First-principles data

crystal	space group	case	theory	result	measured
In3Ir5S12	C2/c	no spin	r2SCAN+rVV10	ρ_calc 7.20 g/cm^3; cohesive energy (E_coh) 4.65 eV per atom	-
tetragonal CuNi3O4	P4122	-	r2SCAN+U+rVV10	ρ_calc 6.88 g/cm^3; ΔE vs. competing phases 40 meV per atom	-
orthorhombic MoAl3	Immm	-	DFT-r2SCAN	ρ_calc 4.92 g/cm^3; ΔE vs. competing phases 44 meV per atom; cohesive energy (E_coh) 4.42 eV per atom; total DOS at the Fermi energy 0.33 per eV per atom	-
tetragonal Cs2PbSi	I-42d	-	DFT-r2SCAN	ρ_calc 4.81 g/cm^3; ΔE vs. competing phases 22 meV per atom; cohesive energy (E_coh) 2.48 eV per atom	-
orthorhombic La2BiO2	Cmcm	-	r2SCAN+rVV10	ρ_calc 7.38 g/cm^3; ΔE vs. competing phases -107 meV per atom; cohesive energy (E_coh) 6.29 eV per atom; total DOS at the Fermi energy 0.04 per eV per atom	-
Cs4SeCl2	Cmmm	-	r2SCAN+rVV10	ρ_calc 3.35 g/cm^3; ΔE vs. competing phases 119 meV per atom; cohesive energy (E_coh) 2.99 eV per atom	-
tetragonal CaPt2AuB	P4/nmm	-	DFT-r2SCAN	ρ_calc 13.03 g/cm^3; ΔE vs. competing phases 82 meV per atom; cohesive energy (E_coh) 5.25 eV per atom; total DOS at the Fermi energy 0.21 per eV per atom	-
CuNbO3	R3c	-	DFT-r2SCAN	ρ_calc 6.12 g/cm^3; ΔE vs. competing phases 79 meV per atom; cohesive energy (E_coh) 5.87 eV per atom	-
hexagonal Hf2BeGeTe	P-6m2	-	r2SCAN+rVV10	ρ_calc 10.44 g/cm^3; ΔE vs. competing phases 47 meV per atom; cohesive energy (E_coh) 5.45 eV per atom; total DOS at the Fermi energy 0.23 per eV per atom	-
orthorhombic Ag	C2221	-	DFT-r2SCAN	ρ_calc 10.24 g/cm^3; ΔE vs. competing phases 32 meV per atom; cohesive energy (E_coh) 2.84 eV per atom; total DOS at the Fermi energy 0.26 per eV per atom	Ag (Fm-3m): cohesive energy 284 kJ/mol; Ag (cubic close-packed, Fm-3m): density 10.5 g/cm³
LiY3O3N	Pm-3m	-	DFT-r2SCAN	ρ_calc 5.28 g/cm^3; cohesive energy (E_coh) 6.25 eV per atom; total DOS at the Fermi energy 0.147 per eV per atom	-
monoclinic BaCaMgWN4	P21/m	-	DFT-r2SCAN	ρ_calc 5.91 g/cm^3; cohesive energy (E_coh) 5.26 eV per atom	-
monoclinic LiAg3Si2O6	P21	-	r2SCAN+rVV10	ρ_calc 5.47 g/cm^3; ΔE vs. competing phases 41 meV per atom; cohesive energy (E_coh) 5.01 eV per atom	-
monoclinic Y2Ge2O7	C2/m	-	DFT-r2SCAN	ρ_calc 4.66 g/cm^3; ΔE vs. competing phases 23 meV per atom; cohesive energy (E_coh) 6.09 eV per atom	-
tetragonal CuGaSi2As4	I-4	-	DFT-r2SCAN	ρ_calc 4.83 g/cm^3; ΔE vs. competing phases -13 meV per atom; cohesive energy (E_coh) 3.65 eV per atom	-
tetragonal Ca2H2Te	I4/mmm	-	DFT-r2SCAN	ρ_calc 3.68 g/cm^3; ΔE vs. competing phases 20 meV per atom; cohesive energy (E_coh) 3.38 eV per atom	-
monoclinic HfNb2S9	P21/m	-	rVV10	ρ_calc 4.66 g/cm^3; ΔE vs. competing phases 41 meV per atom; total DOS at the Fermi energy 0.27 per eV per atom	-
orthorhombic ReCoB	Pnma	without spin polarization	DFT-r2SCAN	ρ_calc 14.48 g/cm^3; cohesive energy (E_coh) 6.37 eV per atom; total DOS at the Fermi energy 0.62 per eV per atom	-
rhombohedral ZnGaAl2	R3m	-	r2SCAN+rVV10	ρ_calc 4.98 g/cm^3; ΔE vs. competing phases 58 meV per atom; cohesive energy (E_coh) 2.99 eV per atom; total DOS at the Fermi energy 0.35 per eV per atom	-
rhombohedral MgGe3Se6	R3	-	r2SCAN+rVV10	ρ_calc 4.99 g/cm^3; ΔE vs. competing phases 51 meV per atom; cohesive energy (E_coh) 3.50 eV per atom	-
LiIn2GeSb	I212121	-	r2SCAN+rVV10	ρ_calc 5.43 g/cm^3; cohesive energy (E_coh) 3.00 eV per atom; total DOS at the Fermi energy 0.001 per eV per atom	-
orthorhombic TiNbB4	Cmcm	-	DFT-r2SCAN	ρ_calc 5.73 g/cm^3; ΔE vs. competing phases -6 meV per atom; cohesive energy (E_coh) 6.91 eV per atom; total DOS at the Fermi energy 0.23 per eV per atom	-
rhombohedral PtTe	R-3m	-	r2SCAN+D4	ρ_calc 10.98 g/cm^3; ΔE vs. competing phases 39 meV per atom; total DOS at the Fermi energy 0.49 per eV per atom	-
trigonal Pb4AsP3	P-3	-	r2SCAN+rVV10	ρ_calc 7.07 g/cm^3; ΔE vs. competing phases -7 meV per atom; cohesive energy (E_coh) 3.33 eV per atom	-
rhombohedral HoSc2Mn9	R-3m	-	DFT-r2SCAN	ρ_calc 6.07 g/cm^3; ΔE vs. competing phases 37 meV per atom; total DOS at the Fermi energy 0.65 per eV per atom	-
Sc7B8O3	P-6m2	-	DFT-r2SCAN	ρ_calc 3.99 g/cm^3; ΔE vs. competing phases 21 meV per atom; cohesive energy (E_coh) 6.48 eV per atom; total DOS at the Fermi energy 0.22 per eV per atom	-
orthorhombic La2MgO4	Pbam	-	DFT-r2SCAN	ρ_calc 5.96 g/cm^3; ΔE vs. competing phases 187 meV per atom; cohesive energy (E_coh) 6.28 eV per atom	-
triclinic Tm2Cu(SO4)2(TeO3)2	P-1	-	r2SCAN+U	ρ_calc 5.74 g/cm^3; ΔE vs. competing phases -8 meV per atom	-
rhombohedral LiZnInWO6	R3	without spin polarization	r2SCAN+U	ρ_calc 7.10 g/cm^3	-
monoclinic MoO3	Pc	-	r2SCAN+U	ρ_calc 4.48 g/cm^3; ΔE vs. competing phases 5 meV per atom	MoO3 (Pnma): density 4.7 g/cm³ (298 K)
tetragonal PdAl2O4	I-42d	-	DFT-r2SCAN	ρ_calc 4.06 g/cm^3; ΔE vs. competing phases 186 meV per atom; cohesive energy (E_coh) 5.58 eV per atom	-
cubic Ta5Ru3	Im-3m	-	DFT-r2SCAN	ρ_calc 15.53 g/cm^3; ΔE vs. competing phases 11 meV per atom; cohesive energy (E_coh) 7.69 eV per atom; total DOS at the Fermi energy 0.65 per eV per atom	-